First-principles data

glassy AlOF, ligand transfer F* + Al(CH3)3 → CH3* + AlF(CH3)2, which hands CH3 to a top Al atom (originally bonded to 4 F and 2 O), 1.39 nm² surface cell / RPBE//r2SCAN+rVV10 (remark: not checked against measurements; one site of one small amorphous model; the starting site has a lower form) / initial-state adsorption energy E_ads (negative values indicate binding) -0.34 eV / net reaction energy including product desorption, relative to the separated reactants 0.45 eV
Si(111) with one F on each top Si atom, etch step (*Si)3Si• + NF3(g) → (*Si)3SiF + NF2(g) (the dangling bond taking F from NF3), 1.15 nm² surface cell / HSE06-D3(BJ)//r2SCAN+rVV10 with a CCSD(T) cluster correction (remark: not checked against measurements) / initial-state adsorption energy E_ads (negative values indicate binding) -0.12 eV / net reaction energy including product desorption, relative to the separated reactants -3.24 eV / ΔE from separated reactants to adsorbed products, prior to desorption -3.33 eV / ΔE_des of the gaseous product 0.09 eV
Si0.5Ge0.5(100)-2×1 capped with one Cl per dimer atom, etch step (*Si)SiCl3 + H(g) → *Si• + SiHCl3(g) (H• breaking the last Si-Si back bond; once the site has reacted with 2 Cl2), 1.22 nm² surface cell / RPBE//r2SCAN+rVV10 (remark: not checked against measurements; includes the strain of a crowded layer; one random arrangement of the alloy) / initial-state adsorption energy E_ads (negative values indicate binding) 0.07 eV
α-cristobalite SiO2(101) with 4.9 single silanols per nm², reaction O-AlMe(OiPr)* + O → O-Al(OiPr)(CH2)* + OH (hydrogen abstraction by a radical; following O-H* + AlMe2(OiPr) → O-AlMe(OiPr)* + CH4; the grafted Al is bonded to one O and one OH of the surface), 1.63 nm² cell / RPBE//r2SCAN+rVV10 (remark: not checked against measurements) / binding energy before reaction (negative if bound) -0.09 eV / overall reaction energy, from separated reactants to separated products -0.21 eV / energy of the adsorbed products relative to the separated reactants, before desorption -0.27 eV / energy of desorption of the gaseous product 0.06 eV
hydrogen-covered 4H-SiC(11-20), reaction CH3(g) + H* → CH4(g) (abstraction by a radical) at a surface Si atom, 1.07 nm² surface cell / RPBE//r2SCAN+rVV10 (remark: not checked against measurements) / binding energy before reaction (negative if bound) 0.05 eV / overall reaction energy, from separated reactants to separated products -0.96 eV / energy of the adsorbed products relative to the separated reactants, before desorption -0.91 eV / energy of desorption of the gaseous product -0.06 eV
(0001) surface of β-Si3N4 terminated by F (6.0 nm⁻²) and NH (6.0 nm⁻²), etch step (*N)2(*NH)SiF + H2O(g) → (*N)2SiF(OH)···*NH2 (H2O adding across the Si-N back bond (to *NH)), 1.50 nm² surface cell / HSE06-D3(BJ)//r2SCAN+rVV10 with a CCSD(T) cluster correction (remark: not checked against measurements) / binding energy of the reactant to the surface (negative if bound) -0.36 eV / energy of reaction (infinitely separated reactants to product) 0.70 eV
adsorbate-free monoclinic WO3(001), reaction MoO2Cl2 → MoO2Cl* + Cl* (dissociative adsorption), 1.08 nm² surface cell / RPBE//r2SCAN+rVV10 (remark: not checked against measurements) / binding energy before reaction (negative if bound) 0.25 eV / E_rxn (product vs. separated reactants) 1.07 eV
otherwise hydrogen-terminated Ge(001) 2x1 surface, reaction SiH2I2(g) → SiH2I* + I* (dissociative adsorption) at the two atoms of one dimer (bare Ge and bare Ge), 2.56 nm² surface cell / rev-vdW-DF2//r2SCAN+rVV10 (remark: not checked against measurements) / binding energy before reaction (negative if bound) -0.61 eV / E_rxn (product vs. separated reactants) -1.81 eV
clean GaN(11-20), reaction Mg(C5H5)2(g) → MgC5H5* + C5H5* (dissociative adsorption; MgC5H5 goes to the Ga atom and C5H5 to the N atom) at two top atoms that surface each other across a trough (bare Ga and bare N), 1.14 nm² cell / HSE06-D3(BJ)//r2SCAN+rVV10 (remark: not checked against measurements) / binding energy before reaction (negative if bound) -2.11 eV